Computed values

Ga$_{2}$NP (space group P1); HSE06 hybrid DFT; average volume per atom 15.3 Å³/atom
Hf$_{2}$ZnC (space group R$\bar{3}$m), (11$\bar{2}$0) facet, t$_{film}$ = 4.9 Å; DFT-LDA (remark: doubtful: it includes the strain energy of another functional's geometry); specific surface energy 2.81 J/m²